DFT results

formula; space group; case; functional; remark; result
InGaAlN3; P3m1; neutral aluminum self-interstitial, 36-atom supercell, referenced to the pure elements; PBEsol; -; formation energy 2.24 eV
RuB2(100); Pmmn; film thickness 8.6 Å; r2SCAN; -; "mean distance to the nearest neighbour 1.884 Å; distance between the film's outermost nuclei 6.997 Å; shortest distance between two atoms 1.707 Å"
HfTiO4(001); P2/c; film thickness 5.1 Å; r2SCAN; -; electron affinity 3.00 eV
AlInGa2O6; R3; Cd substituting for Al, 1 in 4; SevenNet-0 (machine-learned potential); -; substitution energy 6.43 eV
CrTe; -; thin (10-10)-oriented layer, thickness ≈ 10 Å; PBEsol; -; work function 4.56 eV
Cd2Zn3S3Se2; R3m; (11-20) surface, 7.9 Å film; LDA; -; "mean distance to the nearest neighbour 2.348 Å; distance between the film's outermost nuclei 6.580 Å; shortest distance between two atoms 2.221 Å"
Pb2MoWO8; I-4; -; PBE; -; "transverse speed of sound in a polycrystal 1.809 km/s; elastic Debye temperature 241.9 K"
HfSeTe; P3m1; isolated sheet, 3L; LDA; doubtful; work function 5.01 eV
WMo(100); Cmmm; film thickness 6.3 Å; PBE; -; work function 3.99 eV
BiFe2AlO6; R3; -; AM05; -; "calculated widest gap near the Fermi level 0.481 eV; calculated gap between filled and empty levels 0.481 eV"
CuAl2-type Fe2B(101); -; film thickness 6.4 Å; PBE; doubtful: it includes the strain energy of another functional's geometry; surface energy 2.62 J/m2
MoW5(010); Cmmm; film thickness 13.5 Å; MACE-MPA-0 (machine-learned potential); -; surface energy 3.21 J/m2